According to r2SCAN+rVV10, the reaction [C3H3N2]* + Ru(EtCp)2 → EtCp* + [C3H3N2]Ru(EtCp)* (Ru(EtCp)2 = bis(ethylcyclopentadienyl)ruthenium) at a full inhibitor layer of imidazole (bound by imidazole → C3H3N2* + ½ H2; 3.9 per nm²), less one molecule per cell, on bare TiN(100) slab (1.78 nm² supercell) (remark: not checked against measurements) has a reaction energy (from the separated reactants to the adsorbed products) of -0.11 eV. At the rev-vdW-DF2//r2SCAN+rVV10 level, the reaction O-H* + Ru(EtCp)2 → O-Ru(EtCp)* + EtCpH (Ru(EtCp)2 = bis(ethylcyclopentadienyl)ruthenium) at a full inhibitor layer of aniline (bound by aniline + OH* → C6H6N* + H2O; 2.7 per nm²) on model native oxide of Mo: a-MoO3, 4.1 OH nm⁻² (1.46 nm² supercell) (remark: not checked against measurements; a surface atom is drawn up, over an unknown barrier; one patch of a glass that a learned potential made) shows a reaction energy (from the separated reactants to the adsorbed products) of 0.74 eV and a reaction energy (from the separated reactants to the separated products) of 1.66 eV. According to transition-state theory on optB88-vdW//r2SCAN+rVV10, the reaction [C6H6N]* + MoCl5 → Cl* + [C6H6N]MoCl4 at a full inhibitor layer of aniline (bound by aniline + OH* → C6H6N* + H2O; 4.9 per nm²), less one molecule per cell, on (0001)-oriented wurtzite ZnO with a hydroxyl-terminated surface carrying 5.6 bridged OH groups/nm² (1.44 nm² supercell, gas pressure 10 Pa) (remark: not checked against measurements; from a constrained structure, not a true saddle; the adsorbed precursor is ionized, so this holds only at about one per cell; the polar slab has an unscreened field; the reference layer relaxed to a lower form; with estimated vibrations) has a Arrhenius activation energy of the reaction from the adsorbed state (400 °C) of 1.72 eV and a log10 of the rate constant of the reaction from the adsorbed state in s⁻¹ (400 °C) of -0.8. According to transition-state theory on r2SCAN+rVV10, the reaction C4H11OSi* + H2 → SiMe3(OMe) + H* at a full inhibitor layer of methoxytrimethylsilane (bound by SiMe3(OMe) → SiC4H11O* + ½ H2; 2.5 per nm²) on clean Ru(0001) (1.57 nm² supercell, gas pressure 10 Pa) (remark: this method missed its lab check on layers' densities and losses; a barrierless path may exist; a higher saddle may lie on the way; some of the layer's molecules broke further as it was packed) has a log10 of the reverse rate constant in s⁻¹ (250 °C) of 6.0 and a log10 of the reaction probability per collision (250 °C) of -3.2. At the transition-state theory on rev-vdW-DF2//r2SCAN+rVV10 level, the reaction Ru(tmm)(CO)3 → RuC7H6O3* (in which its C bonds to the surface's O; Ru(tmm)(CO)3 = tricarbonyl(trimethylenemethane)ruthenium) on bare noncrystalline HfO2 (1.19 nm² supercell, gas pressure 10 Pa) (remark: this method missed its lab check on sticking probabilities; one patch of a glass that a learned potential made; the adsorbed molecule has a nearly broken bond; the product can fall back, so it assumes a further step that takes 1 s) shows a log10 of the net rate per site in s⁻¹, ignoring competing reactions (150 °C) of -3.3, a log10 of the net rate per site in s⁻¹, ignoring competing reactions (250 °C) of -5.6, a log10 of the net rate per site in s⁻¹, ignoring competing reactions (350 °C) of -7.2 and a log10 of the net rate per site in s⁻¹, ignoring competing reactions (450 °C) of -8.3. At the transition-state theory on r2SCAN+rVV10 level, the reaction [C8H17S]* + MoO2Cl2 → Cl* + [C8H17S]MoO2Cl at a full inhibitor layer of 1-octanethiol (bound by OctSH → C8H17S* + ½ H2; 5.9 per nm²), less one molecule per cell, on clean Mo(110) (1.54 nm² supercell, gas pressure 10 Pa) (remark: not checked against measurements; from a constrained structure, not a true saddle; the reference layer relaxed to a lower form; the top may be a constrained point on the way into the layer; with estimated vibrations) shows a log10 of the prefactor of the reaction from the adsorbed state in s⁻¹ (400 °C) of 12.2 and a log10 of the rate constant of the reaction from the adsorbed state in s⁻¹ (400 °C) of 6.2. According to transition-state theory on rev-vdW-DF2//r2SCAN+rVV10, the reaction O-[C6H11]* + Ru(EtCp)2 → O-Ru(EtCp)* + [C6H11]EtCp (Ru(EtCp)2 = bis(ethylcyclopentadienyl)ruthenium) at a full inhibitor layer of 3-hexyne (bound by hexyne + H* → C6H11*; 2.8 per nm²) on native cobalt oxide, modelled as wurtzite CoO(0001) with 5.7 bridging OH/nm² (1.40 nm² supercell, gas pressure 10 Pa) (remark: not checked against measurements; from a constrained structure, not a true saddle; this method nearly closes the oxide's gap; with estimated vibrations) has a log10 of the rate constant of the reaction from the adsorbed state in s⁻¹ (250 °C) of -47.0. According to optB88-vdW//r2SCAN+rVV10, Si(NCO)4 adsorbed on a full inhibitor layer of butanethiol (bound by BuSH → C4H9S* + ½ H2; 6.1 per nm²), less one molecule per cell, on clean Cu(111) (1.48 nm² supercell) (remark: not checked against measurements) has a molecular adsorption energy (negative if bound) of -0.95 eV.